Formula  System  Functional  Remark  ¹¹⁵In NQCC (C_Q) [MHz]
melt-quenched amorphous InGaZnO4 (quench rate 270 K/ps)  In atom (bonded to 6 O; to 5 O without the defect; 2.48 Å from the defect) at interstitial H (charge -1; as a hydroxyl; nearest metals Zn at 2.3 Å, In at 2.5 Å, In at 2.6 Å, In at 2.7 Å and In at 2.9 Å)  LAK on r²SCAN geometries  such values missed their lab check, which had only other elements; a learned potential made the glass; metals trap two of the electrons, and in HSE06 such forms are almost never as stable as charge +1  152